Calculated properties

ordered Hf0.5Ti0.5O2 (space group C2/m) / r2SCAN+D3(BJ)-ATM / theoretical band gap Eg 3.59 eV [experiment: Hf0.5Ti0.5O2 (orthorhombic, Pbcn): optical gap 3.42 eV (film, as deposited, indirect allowed transition, XPS Hf:Ti 0.48:0.52, optical absorption)]
YSc2N3 (space group P2/m), neutral F interstitial, 24-atom cell, from the pure elements / DFT (PBE) / ΔEf -1.14 eV
BiSbI6 (space group R3), isolated sheet, 1 layer thick / hybrid DFT (HSE06) / theoretical band gap Eg 2.92 eV
WHf (space group Pm-3m), (1 1 0) facet, 11.6 Å slab / DFT (PBE) / workfunction 4.32 eV
TaCsTe3 (space group P63/mmc) / DFT (PBEsol) / mean atomic volume 34.2 Å^3/atom
NbP (space group Fdd2) / DFT (r2SCAN) / mean atomic volume 16.0 Å^3/atom
In3PAsSb (space group Imm2), (1 0 0) facet, 8.7 Å slab / DFT (r2SCAN) / surface energy γ 0.52 J m-2
argutite (GeO2), neutral Ge vacancy, 24-atom host supercell, Ge-rich regime / DFT (LDA) (remark: doubtful: it includes the strain energy of another functional's geometry) / ΔEf 12.43 eV
WNbSSe3 (space group P3m1), I substituting for Se (site 1 of 3), sublattice concentration 1/12 / PBE+D3(BJ) / a-axis lattice constant 3.333 Å / unit cell dimension c 12.65 Å / mean dopant-site bond length (CN = 3) 2.804 Å / volumetric strain based on volume per atom 2.233 %
Ga3AsSb2 (space group I-4m2) / DFT (PBE) / theoretical band gap Eg 0.00 eV
alpha-quartz SiO2 (space group P3121), (0001) surface, 9.2 Å film / PBEsol+D3(BJ) (remark: doubtful: it includes the strain energy of another functional's geometry) / surface energy γ 2.44 J m-2 [experiment: SiO2 (quartz, P3121): mean surface energy 0.78 J/m² (powder)]
hexagonal Ge2Sb2Te5, P substituting for Te (next to 3 Sb), x_P = 20% / rev-vdW-DF2 / a-axis lattice constant 4.127 Å / unit cell dimension c 16.91 Å / mean dopant-site bond length (CN = 3) 2.711 Å / volumetric strain based on volume per atom -8.063 %